monoclinic Co2Mn2Hf3 (space group C2/m) / BEEF-vdW / density of states N(E) averaged over approximately EF ± 0.2 eV: 0.942 states/eV per atom / spin polarization near the Fermi level: -11.88 % / maximum spin magnetic moment on a single atom: 3.224 Bohr magnetons
orthorhombic PtNbTi2 (space group Ama2) / PBEsol / density of states N(E) averaged over approximately EF ± 0.2 eV: 0.769 states/eV per atom